Calculated properties

compound & symmetry & method & energy of mixing from ScRhPt2 and ScCoPt2 in the P4/mmm structure [meV/atom] & Poisson's ratio (Hill average) & longitudinal speed of sound in a polycrystal [km/s] & transverse speed of sound in a polycrystal [km/s] & elastic Debye temperature [K] \\
\hline
Pt$_6$RhCo$_2$Sc$_3$ & C2/m & DFT-PBEsol & 5.094 & 0.285 & 4.859 & 2.663 & 360.6 \\